Computed values

Task: estimate the r2SCAN+U+rVV10 result for orthorhombic vanadium difluoride (VF₂) (Pbcn).
Answer: max. AM spin splitting 0.06 eV, average altermagnetic spin splitting 0.006 eV and altermagnetic (AM) stabilisation energy ΔE = min(E_non-AM) − min(E_AM) 0.1 meV per magnetic atom

Task: estimate the r²SCAN result for Tl5Te3 (I4/mcm).
Answer: bulk modulus K 28 GPa